We ran HSE06 on Cs4PtAu2 [No. 62] and found that its calculated band gap is 0.00 eV.